First-principles data

cubic gallium arsenide, interstitial hydrogen neighboring oxygen substituting for arsenic (Hᵢ–O_As), net spin 1 μB at charge +1 and 0 μB at charge 0, in a metastable form at charge 0
functional: DFT (r2SCAN)
remark: one charge is never the lowest (negative U); it has rearranged away from the named sites; one vibration describes it poorly; such values missed their lab check
1D effective phonon energy ħΩ, charge +1, +1/0 CCD: 13 meV
Huang–Rhys factor in charge state 0, starting from the geometry of charge state +1: 39
1D effective phonon energy ħΩ, charge 0, +1/0 CCD: 13 meV
emission linewidth at 0 K for electron capture by the +1 charge state: 0.09 eV